Fe2PtNi (space group R-3m), (10-10) surface, 6.8 Å film by PBEsol => average nearest-neighbor distance ⟨dNN⟩ 2.447 Å, film thickness t from the outermost nuclear positions 6.013 Å, shortest interatomic contact 2.380 Å
BaAgCuSb2, (100) thin film, about 7 Å thick (on the ordered crystal's own axes), with Co for the outermost Cu by PBEsol => average nearest-neighbor distance ⟨dNN⟩ 2.747 Å, thickness between the outermost atoms 4.948 Å, nearest-neighbour distance from a substitution site to the rest of the slab 2.451 Å
Ta3W2Mo3 (space group Immm, no. 71), (010)-oriented surface, 11.2 Å film by r2SCAN => calculated bandgap energy 0.00 eV
LiH3O2 (space group C2/m, no. 12), F replacing O (F_O) (3-fold site), 1 in 16 by HSE06+D3(BJ) (remark: doubtful: a missing or small moment may come from starting with too little spin, or none) => calculated maximum gap around the Fermi energy 5.615 eV, calculated gap between the highest occupied and lowest unoccupied levels 0.000 eV